adsorbate-free Ir (111) facet, C atom (in C4H13NSi2; bonded to 3 H and Si; one of 4 alike) of reacted SiMe3(NHSiMe3) (split into C4H13NSi2 (on Ir) and 2 × CH3 (on Ir)), areal coverage of 0.98 per square nanometer / r2SCAN+rVV10 (remark: other products may be lower) / d_C-H 1.09 Å / d_C-Si 1.90 Å / height h above the top non-H atom of the adsorbate-free slab 4.1 Å
adsorbate-free Rh (111) facet, C atom (in C2H5Ga; bonded to 2 H, C and Ga) of reacted GaEt3 (split into C2H5Ga (on Rh) and 2 × C2H5 (on Rh)), areal coverage of 1.01 per square nanometer / r2SCAN+rVV10 (remark: other products may be lower) / d_C-H 1.09 Å / C–C bond length 1.53 Å / d_C-Ga 1.97 Å / height h above the top non-H atom of the adsorbate-free slab 3.9 Å
Mo(110), with half a layer of O in threefold hollows (2×1), C atom (in C6H6, which has no bond to the surface; bonded to H and 2 C; one of 6 alike) of reacted (benzene)(1,3-cyclohexadiene)ruthenium (split into C6H8Ru (on Mo and O) and C6H6 (with no bond to the surface)), coverage 0.89 per nm² / r2SCAN+rVV10 (remark: other products may be lower) / d_C-H 1.08 Å / minimum C–C bond length 1.39 Å / d_max(C–C) 1.40 Å / height h above the top non-H atom of the adsorbate-free slab 2.0 Å
amorphous SiO2 surface at a coverage of 4.1 OH per nm², C atom (in a molecule with no bond to the surface; bonded to 2 H and 2 C; 0.4 Å below the adsorbate-free surface's top heavy atom) of intact adsorbed BuSH, areal coverage of 0.69 per square nanometer / r2SCAN+rVV10 (remark: one small patch, and a learned potential made the glass; the surface is metastable, as it has a lower form) / d_C-H 1.10 Å / C–C bond length 1.52 Å
hydroxylated monoclinic HfO2(-111), with 2.3 terminal OH and 2.3 bridging OH per nm², C atom (bonded to H, 2 C and Ru; one of 9 alike) of intact adsorbed RuCp2, coverage 0.76 per nm² / r2SCAN+rVV10 / d_C-H 1.08 Å / minimum C–C bond length 1.43 Å / d_max(C–C) 1.44 Å / d_C-Ru 2.17 Å / height h above the top non-H atom of the adsorbate-free slab 1.5 Å
amorphous InGaZnO4 with 6.9 OH per nm², C atom (bonded to H and 2 O) of intact adsorbed HCOOH, coverage 0.86 per nm² / r2SCAN+rVV10 (remark: one small patch, and a learned potential made the glass; the surface is metastable, as it has a lower form) / d_C-H 1.10 Å / distance from C to its nearest bonded O neighbour 1.24 Å / distance from C to its farthest bonded O neighbor 1.28 Å / height h above the top non-H atom of the adsorbate-free slab 0.1 Å
Si-I, carbon-hydrogen pair (C_Si–H_i), defect charge 0, point group C3v / PBEsol at r2SCAN's lattice / d(C–H) at the defect (64-atom host supercell, 1 k-point) 1.138 Å
bare α-Al2O3(0001), C atom (bonded to 3 H and C; one of 4 alike) of intact adsorbed Zr(NEtMe)4, coverage 0.73 per nm² / r2SCAN+rVV10 / d_C-H 1.09 Å / C–C bond length 1.52 Å / height h above the top non-H atom of the adsorbate-free slab 3.1 Å
adsorbate-free Ru (0001) facet, C atom (bonded to 3 H and Si; one of 6 alike) of intact adsorbed SiMe3(NHSiMe3), areal coverage of 0.99 per square nanometer / r2SCAN+rVV10 (remark: at best metastable, as a reacted form is lower) / d_C-H 1.09 Å / d_C-Si 1.87 Å / height h above the top non-H atom of the adsorbate-free slab 5.7 Å
clean (100)-oriented MgO surface, C atom (bonded to 2 H, C and Zn; one of 2 alike) of intact adsorbed ZnEt2, areal coverage of 0.71 per square nanometer / r2SCAN+rVV10 / d_C-H 1.10 Å / C–C bond length 1.54 Å / d_C-Zn 1.98 Å / height h above the top non-H atom of the adsorbate-free slab 2.8 Å
bare CoSi2(111) slab whose topmost trilayer is Si–Co–Si, C atom (bonded to H, 2 C and Pt, and to Si of the surface) of intact adsorbed Pt(MeCp)Me3, areal coverage of 0.91 per square nanometer / r2SCAN+rVV10 / d_C-H 1.09 Å / minimum C–C bond length 1.46 Å / d_max(C–C) 1.47 Å / d_C-Pt 2.45 Å / r(C_ads–Si_surf) 2.20 Å / height h above the top non-H atom of the adsorbate-free slab 2.1 Å
a-Si3N4 surface at coverages of 4.3 nm⁻² for NH2 and 4.3 nm⁻² for NH, C atom (bonded to 3 H and C) of intact adsorbed butanal, areal coverage of 0.86 per square nanometer / r2SCAN+rVV10 (remark: one small patch, and a learned potential made the glass; the surface is metastable, as it has a lower form; at best metastable, as a reacted form is lower) / d_C-H 1.09 Å / C–C bond length 1.52 Å / height h above the top non-H atom of the adsorbate-free slab 2.4 Å
hydroxylated m-ZrO2(-111) at a bridging OH coverage of 4.5 nm⁻², C atom (in C11H24HfN3; bonded to 3 H and N; one of 6 alike) of reacted HfCp(NMe2)3 (turned into C11H24HfN3 (with H from the slab, on O)), areal coverage of 0.75 per square nanometer / r2SCAN+rVV10 (remark: other products may be lower) / d_C-H 1.10 Å / d_C-N 1.45 Å / height h above the top non-H atom of the adsorbate-free slab 1.8 Å
clean (110)-oriented RuAl surface, C atom (in C2H6Si; bonded to 3 H and Si; one of 2 alike) of reacted SiHMe3 (split into C2H6Si (on Ru), H (on Ru) and CH3 (on Ru)), areal coverage of 1.00 per square nanometer / r2SCAN+rVV10 (remark: other products may be lower) / d_C-H 1.09 Å / d_C-Si 1.89 Å / height h above the top non-H atom of the adsorbate-free slab 3.3 Å